With r²SCAN+rVV10, we obtain for bis(diethylamino)silane adsorbed on Mo(110) (clean surface) (1.12 nm² of surface per supercell) (remark: crowded by its periodic images) a shortest distance from the molecule's Si to the surface's Mo of 2.53 Å, a shortest distance from the molecule's H to the surface's Mo of 1.82 Å, a shortest distance from the molecule's N to the surface's Mo of 2.37 Å, an elongation of the molecule's most stretched Si-H bond on adsorption of 13 % and a net Bader charge of the adsorbed molecule of -0.65 e.